Computed values

Q: What does HSE06 give for a neutral Te vacancy (site 1 of 4) in Zn2SeTe in R3m (48-atom cell, from the pure elements) (remark: doubtful: it includes the strain energy of another functional's geometry)?
A: The formation energy is 3.30 eV.

Q: What does LDA give for the (10-10) face of NiIn6Bi2 in P-62m (d_slab = 13.8 Å)?
A: The density of states within about 0.2 eV of the Fermi level is 0.455 states/eV per atom.

Task: estimate the HISS result for Ta2Mo in P4/mmm.
Answer: calculated band gap 0.00 eV

Q: What does PBEsol+SOC give for the (11-20) surface of MnPtGe in P-6m2 (4.2 Å film)?
A: The surface energy is 1.44 J/m².

Task: estimate the r2SCAN+D3(BJ)+SOC result for an In dopant on a Sn site in IrSn2 in Fm-3m (site fraction 1/16).
Answer: substitution energy 0.03 eV

Q: What does PBEsol give for LiMnPO5 in P-1?
A: The largest spin moment on one atom is 2.230 μB.

Q: What does r2SCAN give for a (001) thin film of Ba4PtP (roughly 10 angstroms thick, using the ordered phase's crystallographic axes, outermost platinum atoms replaced by palladium)?
A: The work function is 2.32 eV.

Q: What does HSE06+D3(BJ) give for a Lu dopant on a Hf site (site 4 of 4) in Hf4ZrS2Se8 in P3m1 (site fraction 1/12) (remark: doubtful: the k-mesh, or the interpolation on it, may be too coarse)?
A: The calculated widest gap near the Fermi level is 0.578 eV.

Q: What does optB88-vdW give for a neutral Si-on-Pd antisite defect in HfPdSi in Pnma (supercell of 24 atoms)?
A: The calculated gap between filled and empty levels is 0.000 eV.

Task: estimate the EAM (force field) result for Ti3Fe in Pm-3n.
Answer: bulk modulus 124 GPa

Q: What does r2SCAN give for the (110) face of ZrTi4Co in P4/mmm (d_slab = 8.4 Å) (remark: doubtful)?
A: The surface energy is 1.82 J/m².

Task: estimate the HSE06 result for Zr3MnAl3Si2 in P-62m (remark: doubtful: it includes the strain energy of another functional's geometry).
Answer: formation energy -0.48 eV per atom

Q: What does HSE06 give for an In dopant on an Al site in double perovskite Sr2AlNbO6 (site fraction 1/4)?
A: The calculated widest gap near the Fermi level is 4.685 eV and the calculated gap between filled and empty levels is 4.685 eV.

Task: estimate the r2SCAN result for Mg4As7P in P1.
Answer: formation energy -0.40 eV per atom

Q: What does HSE06 give for the (001) face of Ir2Rh in I41/amd (d_slab = 22.9 Å)?
A: The calculated band gap is 0.00 eV.

Q: What does optB86b-vdW give for the (110) face of L21 MnRh2Al (d_slab = 4.2 Å)?
A: The magnetic moment is 1.10 μB per atom.

Task: estimate the HSE06 result for a Ti dopant on a Nb site in TaNbRu4Rh2 in P4/mmm (site fraction 1/4).
Answer: substitution energy -0.05 eV

Task: estimate the r2SCAN result for a neutral Hf-site vacancy in HfMn4Ga in F-43m (supercell of 24 atoms).
Answer: mean outward shift of the defect site's first shell of neighbours -0.037 Å and largest shift of a host atom 0.054 Å

Measurements on bulk As2SSe2 (amorphous) find an optical gap of 1.94 eV.
Q: What does HSE06+D3 give for a freestanding sheet of As2SSe2 in R-3m (1-layer)?
A: The calculated band gap is 1.30 eV.

Q: What does HSE06 give for a neutral C-on-Ni antisite in NiCN2 in Cmcm (32-atom cell, from the pure elements) (remark: doubtful: it includes the strain energy of another functional's geometry)?
A: The formation energy is 5.13 eV.

Task: estimate the vdW-DF2 result for a neutral interstitial H atom in ZnSb2Te in R3m (supercell of 28 atoms).
Answer: calculated gap between filled and empty levels 0.000 eV

Q: What does r2SCAN give for a Si dopant on an Al site (site 2 of 2) in Ga2AlSb3 in Cm (x_Si = 25%)?
A: The lattice constant a is 18.92 Å, the lattice constant b is 4.365 Å, the lattice constant c is 8.743 Å, the mean distance from the doped site to its 4 nearest neighbours is 2.652 Å and the change in volume per atom is 0.497 %.

Task: estimate the r2SCAN+D3(BJ) result for In5GaP6 in C2.
Answer: volume 24.4 Å³ per atom

Q: What does PBEsol give for Ag substituting for Cd in MgCdZn2S4 in P3m1 (1 in 4)?
A: The substitution energy is 1.71 eV.